Computed values

SbGaSe2Te [Cm], sheet, 2 layers by r²SCAN+D3(BJ) (remark: doubtful) -> electron work function 5.21 eV
Ag3Ni2 [C2/m, monoclinic], (100) slab, 7.6 Å film by revPBE -> electron work function 4.33 eV